Calculated properties

Compound & Symmetry & System & Functional & Remark & net spin moment [μ_B/atom] \\
\hline
Ba2RuFeO6 & Fm-3m & +1.5% uniaxial strain along [111], other dimensions held & v2-sregTM & - & 0.8 \\
MnFe2 & Fmmm & - & DFT-PBEsol & - & 1.6 \\
IrLa₆O₁₂ & No. 148 & - & DFT (LDA) & - & 0.2 \\
CoRh₃ & No. 221 & -0.75% [110] uniaxial strain & DFT-PBEsol & - & 0.7 \\
NiGe₂F₆ & No. 12 & - & LDA+U & - & 0.2 \\
Ga₅PtU & No. 123 & - & DFT (LDA) & doubtful & 0.1 \\
MnMgRb₂F₆ & No. 123 & +1% (001) biaxial strain & hybrid DFT (HSE06) & not the ground state & 0.5 \\
Al₂CoTi₂ & No. 160 & - & EV93 & - & 0.1 \\
Ir₂FeIn & No. 225 & using the MgFeIr₂ cell parameters & DFT (LDA) & - & 1.0 \\
AlAg₆Co & No. 123 & +2.25% (001) biaxial strain & LDA (VWN) & - & 0.0 \\
RuCuAg₂Co₂ & No. 12 & - & DFT (r2SCAN) & - & 0.9 \\
zircon-type gadolinium orthovanadate & - & - & mTASK & - & 1.2 \\